LaNiCd in Cmcm was studied in r2SCAN, where its mean atomic volume equals 22.5 Å3/atom.
Ca3Bi2O in Cmcm was studied in r2SCAN+rVV10, where its mean atomic volume equals 26.3 Å3/atom.
Within HSE06, MgInGaO4 in P4122 is found to have a mean atomic volume of 11.2 Å3/atom.
LaRh2Ge in Cmcm was studied in r2SCAN, where its mean atomic volume equals 19.6 Å3/atom.